Simulation summary

Formula, Symmetry, Case, Theory, Remark, Result, experimental value
Ni4 O8 Si1 Sn1, F4̄3m, P = 4 GPa, PBEsol, -, magnetization M 0.6 μ_B/atom, -
Ag2 Au2 Sb1 Sn1, P4mm, -, r²SCAN, without LO-TO splitting, highest Γ-point phonon frequency 142 cm-1, -
K2 S1 Sb1 Sc1 Te3, Pm, -, MACE-MPA-0 (machine-learned potential), -, V/N 32 Å³ per atom, -
Co1 Nb1 O6 V1, P1, -, PBEsol, doubtful: the gap is so narrow that the bands may be crossed or inverted, calculated band-gap energy 0.1 eV, -
S1 Se1 Tl1, P2₁/c, -, revTPSS, -, CBM effective mass 0.70 mₑ, -
ZrTiSi2, P21/m, -, SevenNet-l3i5 (machine-learned potential), -, lowest q = 0 optical phonon frequency ν_opt (minus sign if imaginary) 142.6 cm-1, -
1T-zirconium(IV) sulfide, -, -, rVV10, -, lowest q = 0 optical phonon frequency ν_opt (minus sign if imaginary) 142.2 cm-1; Tr(κ_L)/3 at 300 K 10.07 W m⁻¹ K⁻¹; basal-plane (⊥ c) lattice thermal conductivity at T = 300 K 13.34 W m⁻¹ K⁻¹; Tr(κ_L)/3 at 300 K with zero isotopic mass variance 10.22 W m⁻¹ K⁻¹, thermal conductivity = 2.22 W/(m K)
Au1 I1 Rb2, R3̄m, -, GAM, -, c33 14.24 GPa; c44 7.77 GPa; isotropic Poisson ratio (VRH) 0.287; polycrystalline P-wave velocity 2.017 km s⁻¹; polycrystalline transverse sound velocity 1.101 km s⁻¹; elastic-constant Debye temperature T_D 99.42 K, -
Mo3S2SeTe3, Cm, at 6 GPa, rVV10, -, lowest q = 0 optical phonon frequency ν_opt (minus sign if imaginary) 79.50 cm-1, -
Au1 Ni1 Pd1 Ti1, I4̄m2, -, LDA, -, average DOS within approximately ±0.2 eV of the Fermi level 0.413 states/eV per atom; average Fermi velocity 4.310 10⁵ m/s, -
AgBr3, R-3m, -, HSE06, without LO-TO splitting, highest Γ-point phonon frequency 185 cm-1, -
wurtzite aluminum antimonide, -, "(0001) biaxial strain, ε = +0.75%", DD-r²SCANH, -, calculated band-gap energy 1.6 eV, unstrained AlSb (F-43m): band gap = 1.63 eV (300 K)
K1 Lu1 Te2, R3̄m, -, r²SCAN+rVV10, -, V/N 34 Å³ per atom, -
La2Co2PbSi, P4mm, -, MACE-MPA-0 (machine-learned potential), -, c44 23.45 GPa; isotropic Poisson ratio (VRH) 0.276; polycrystalline P-wave velocity 3.603 km s⁻¹; polycrystalline transverse sound velocity 2.005 km s⁻¹; elastic-constant Debye temperature T_D 235.2 K, -
Cu2 Ga1 In1 Te4, I4̄2m, -, PET-MAD-S 1.6 (machine-learned potential), -, V/N 29 Å³ per atom, -
H1 Hf1 N1, F4̄3m, -, HSE06, -, calculated band-gap energy 3.1 eV, -
Ca2 O5 Rb1 Ta1, Immm, -, HSE06, -, ΔH_f -2.8 eV/atom, -
GeSbO2I, I4mm, -, B3PW91, -, calculated min. direct gap 3.024 eV, -
Cd1 K1 Li1 Se2, I4̄m2, -, r²SCAN, -, crystal density 4.040 g/cm3; average nearest-neighbor distance 2.851 Å; lattice constant a 4.293 Å; length of lattice vector c 14.11 Å; average of the 4 shortest interatomic distances from the Cd site 2.661 Å, -
tantalum phosphide (TaP), I4₁md, "(001) biaxial strain, ε = +0.8%", PBEsol, -, lowest q = 0 optical phonon frequency ν_opt (minus sign if imaginary) 142.3 cm-1, -
Ag2 Mg1 S4 Si1, I4̄2m, -, r²SCAN+D3(BJ), -, ΔH_f -0.8 eV/atom, -
Ga1 In1 Li2 Te4, I4̄, P = 8 GPa, PBEsol, -, average electronic part of the relative permittivity 8.098; long-wavelength index of refraction (isotropic average) 2.846; double refraction (n_e − n_o) 0.022, -
Ca1 Cl6 Cs1 Sb1, P312, -, PBEsol, -, ΔH_f -1.7 eV/atom, -
B1 Ga1 In2 Sb4, Pmm2, -, PBEsol+D3, -, calculated band-gap energy 0.0 eV, -